Calculated properties

crystal  symmetry  case  theory  result
Ag4CuCl5  R3m  +0.8% biaxial strain in the (0001) plane  r2SCAN  computed band gap 0.51 eV
LaCoNb2O7Br  P4/mmm  -  PBEsol+DMFT  largest lasting moment of a d shell in the paramagnet 2.838 μB; largest instantaneous moment of a d shell 2.875 μB